DFT results

compound & symmetry & theory & lowest zone-centre optic mode frequency (negative when imaginary) [cm^-1] \\
\hline
LiIrSi$_{2}$O$_{6}$ & R3, #146 & hybrid DFT (HSE06) & 260.7 \\
Ti2Au2AlTl & P-4m2 & HSEsol+SOC & 84.96 \\
ScAgAlSn & Pmmm & DFT (LDA) & 72.20 \\
InGa$_{6}$P$_{5}$As$_{2}$ & R3m, #160 & MACE-MPA-0 (machine-learned potential) & 34.38 \\